Calculated properties

hexagonal Au5Li (P-62m, No. 189) | PET-OMat-S (machine-learned potential) | formation energy per atom -0.2 eV/atom
monoclinic FeNb2TeS5 (Cm, No. 8) | DFT-r2SCAN | D(E) averaged from about 0.2 eV below to about 0.2 eV above EF 0.172 states/eV per atom | highest spin magnetic moment among all atomic sites 2.513 μ_B
monoclinic CsAgS3 (C2/c, No. 15) | evGW0@r2SCAN | theoretical direct gap Eg,dir 3.472 eV
orthorhombic Ba2VO3H (Immm, No. 71), at a pressure of 6 GPa | r2SCAN+rVV10 | magnetic moment 0.0 Bohr magnetons per atom
trigonal ordered Mg0.25Cd0.5Hg0.25S (P3m1, No. 156) | PET-OMat-S (machine-learned potential) | frequency of the lowest Γ-point optical mode (negative values denote imaginary frequencies) 29.30 1/cm
triclinic ordered Mg1.5Zn0.5InPN4 (P1, No. 1) | DFT-HSE06 | CBM effective mass 0.30 m₀
cubic Mn2Co21B6 (Fm-3m, No. 225), (001) in-plane biaxial strain of +1.5%, no out-of-plane cell relaxation | DFT-r2SCAN | D(E) averaged from about 0.4 eV below to about 0.4 eV above EF 0.968 states/eV per atom | spin polarization near EF -57.75 % | highest spin magnetic moment among all atomic sites 3.602 μ_B
trigonal Sb4TeSe3I4 (P3m1, No. 156) | rVV10 (remark: without LO-TO splitting) | maximum zone-center phonon frequency (no LO-TO splitting) 181 1/cm
monoclinic K4NiO4 (C2/m, No. 12), magnetic moments reversed on every other (110) plane | DFT-PBEsol | highest spin magnetic moment among all atomic sites 0.889 μ_B | energy with respect to the ferromagnetically initialized state 29.97 meV per Ni atom
tetragonal NaCuC2 (P4/mmm, No. 123) | DFT-HSE06 | formation energy per atom 0.3 eV/atom
cubic Sr2Au6In (Fm-3m, No. 225) | PET-MAD-S 1.6 (machine-learned potential) | VRH shear modulus G 13.96 GPa | aggregate Young's modulus Y (VRH) 39.25 GPa | elastic stiffness c11 105.0 GPa | elastic stiffness c12 52.00 GPa | elastic stiffness c44 8.81 GPa | Poisson's ratio from the Hill-averaged bulk and shear moduli 0.406
hexagonal CrMoRu6 (P-6m2, No. 187), uniaxially strained by +1% along [11-20] | DFT-PBEsol | D(E) averaged from about 0.2 eV below to about 0.2 eV above EF 1.062 states/eV per atom | strain energy per atom 1.900 meV/atom | uniaxial tensile stress (negative in compression) 4.390 GPa
hexagonal SiHBr3 (P63, No. 173) | r2SCAN+D3(BJ) | frequency of the lowest Γ-point optical mode (negative values denote imaginary frequencies) 31.95 1/cm
orthorhombic TaCo5 (Cmmm, No. 65), magnetic moments reversed on every other (100) plane | DFT-r2SCAN | magnetic moment 0.0 Bohr magnetons per atom
HgCd2S2Se (P3m1) | DFT-PBEsol | elastic stiffness c44 13.86 GPa | Poisson's ratio from the Hill-averaged bulk and shear moduli 0.374 | longitudinal wave velocity of the polycrystalline aggregate 3.625 km s⁻¹ | polycrystalline transverse sound velocity 1.627 km s⁻¹ | Debye temperature from elastic constants 184.0 K
Cd3Y2O6 (R3m) | MACE-MPA-0 (machine-learned potential) | mean atomic volume 17 Å³/atom
monoclinic Y2Cd3Si2 (C2/m, No. 12), in the Y2Al3Si2 lattice | DFT-r2SCAN | Debye temperature from elastic constants 361.1 K
monoclinic Al7P6Sb (Cm, No. 8), at a pressure of 1 GPa | DFT-r2SCAN | mean atomic volume 21 Å³/atom
cubic Ag3Sn (Fm-3m, No. 225), in the Pd3Sn lattice | DFT-PBEsol | D(E) averaged from about 0.2 eV below to about 0.2 eV above EF 0.203 states/eV per atom | Fermi-surface average of vF 12.82 10⁵ m/s | elastic stiffness c11 209.1 GPa | elastic stiffness c12 213.1 GPa | elastic stiffness c44 100.1 GPa
delafossite CuInO2 (R-3m, No. 166) | DFT (LDA) | frequency of the lowest Γ-point optical mode (negative values denote imaginary frequencies) 119.6 1/cm
orthorhombic Zr3Ni4Ge2Si2 (Immm, No. 71), (010)-plane biaxial strain: +2% | HISS | theoretical energy band gap 0.0 eV
monoclinic C4H7N3Te2 (P21/c, No. 14) | rMS-RPBEl (remark: doubtful: the cells may differ in a second way, such as a distortion that only some of them made, so their differences needn't come from the stated change) | mh* (harmonic average over directions) 1.030 m₀
CuAgS3 (C2) | DFT-r2SCAN | D(E) averaged from about 0.2 eV below to about 0.2 eV above EF 0.637 states/eV per atom
cubic Ta7Ir (Im-3m, No. 229) | DFT-HSE06 | mean atomic volume 17 Å³/atom